Simulation summary

At the PBEsol+D3 level, C4H5IN2O (P-1) shows a calculated smallest direct gap of 3.525 eV.
At the SOGGA level, CaSn2Se3 (Immm) shows a calculated smallest direct gap of 0.500 eV.
At the HSE06 level, ZnN6 (C2) (+0.8% biaxial strain parallel to (010)) shows a calculated smallest direct gap of 5.168 eV, a hole mass (harmonic mean over directions) of 1.882 m_e, an energy relative to the unstrained cell of 0.028 meV/atom and a mean in-plane stress, positive in tension of 0.233 GPa.
According to CAM-B3LYP, Sn3F8 (P21/c) has a calculated smallest direct gap of 7.655 eV.
At the HSE06 level, LiLuNiSn (F-43m) shows a calculated smallest direct gap of 1.123 eV.
According to LDA, Ga4Al2P3As3 (Pm) has a calculated smallest direct gap of 1.147 eV.
According to HSE06, RbInTe (Cmcm) (in the KInTe lattice) has a calculated smallest direct gap of 0.512 eV.
According to PBEsol+U, KZnN3O6 (R3) (on the lattice of KCdN3O6) has a calculated smallest direct gap of 2.312 eV.